1. bare Ru(0001), reaction ZnEt* → Zn* + Et* (further dissociation; following ZnEt2 → ZnEt* + Et*; the grafted Zn is bonded to three Ru of the surface), 1.01 nm² cell: r²SCAN+rVV10 Bader charge on the reacting Ru atom in the transition state 0.00 e, Bader charge on the reacting Zn atom in the transition state 0.42 e, Bader charge on the reacting C atom in the transition state -0.33 e